Calculated properties

crystal  space group  system  theory  remark  net spin moment of the cell [μB]  largest spin moment on one atom [μB]
tetragonal Cs3CoCl5  I4/mcm  Se(Cl) (next to 1 Co), 1 out of 20  DFT-PBEsol  -  13  2.457
Mg2Cd3S4Te  I-4m2  Ag substituting for Cd (next to 4 S), 1 in 15  DFT-PBEsol  doubtful  0.152  0.018